rhombohedral BaCa$_6$O(PO$_4$)$_4$(01-12) [R-3m], half a plane of BaO termination above 2 O, from the bulk band edges by r2SCAN → electron affinity -0.02 eV
orthorhombic barium niobium oxide Ba$_3$Nb$_{16}$O$_{23}$(100) [Cmmm], Ba$_3$Nb$_2$O$_7$ termination above Nb$_7$O$_8$ by r2SCAN → work function 2.02 eV
monoclinic indium chromium oxide In$_2$Cr$_3$O$_8$ [C2/m] by r2SCAN → net magnetic moment 0.00 μB/atom
α-quartz SiO$_2$, F in an interstitial position by r²SCAN with HSE06 band edges → unpaired electrons (charge +1) 0.00, unpaired electrons (charge 0) 1, unpaired electrons (charge -1) 0.00
monoclinic HfO$_2$, interstitial Cu diffusion, +1 charge state by CCSD(T) embedded in RPA+ (remark: this method missed its lab check) → migration barrier (within the (1 0 0) plane) 1.97 eV
cubic bismuth tin oxide Bi$_{12}$SnO$_{20}$(110) [I23], half a plane of Bi termination above 3 O, from the bulk band edges by r2SCAN → ionization energy 5.69 eV
tetragonal copper aluminum telluride CuAlTe$_2$ [I-42d], native Cu interstitial, at the allowed chemical potentials that minimize its formation energy by r²SCAN+rVV10 with HSE06 band edges → formation energy with Fermi level at valence band top (charge +1) 0.58 eV, formation energy with Fermi level at valence band top (charge 0) 1.92 eV, formation energy with Fermi level at valence band top (charge -1) 3.38 eV, formation energy with Fermi level at valence band top (charge -2) 6.21 eV, formation energy with Fermi level at valence band top (charge -3) 8.71 eV
α-Al$_2$O$_3$, H in an interstitial position paired with Al-site C by r2SCAN (remark: C_Al–H_i(-2) has rearranged away from the named sites; the host may rearrange around C_Al–H_i(-3)) → transition level above valence band (-2/-3) 5.63 eV